Task: estimate the r2SCAN molecular dynamics result for the recoil ejection of F from the surface of initially bare MgO(100), with O replaced by 2 F at 2.8 per nm² (17.41 eV F recoil perpendicular to and away from the surface, site 2.01 Å below the outermost atom, 4 F–Mg surface bonds, cell area 1.41 nm², 0 K, one run).
Answer: PE gain (t = 37.01 fs) 7.92 eV, PE gain (t = 44.47 fs) 9.05 eV, PE gain (t = 53.44 fs) 9.48 eV and PE gain (t = 61.58 fs) 9.70 eV